When a surface N atom (bonded to H and Si, and to Si of the adsorbate; donating an H bond to N; level with the adsorbate-free surface's top heavy atom) beside the adsorbed product of the step N-H* + Si(OEt)4 → N-Si(OEt)3* + EtOH on β-Si₃N₄ (0001) facet functionalized with NH₂ at 6.0/nm² and NH at 6.0/nm² (surface coverage 0.67 nm⁻²) is calculated with r2SCAN on r2SCAN+rVV10 geometries (remark: the product may have lower forms), the Bader atomic charge q(N) in the electronic ground state is -2.02 e and the atoms-in-molecules (AIM) charge on N with the core vacancy present and its charge counted is -1.59 e.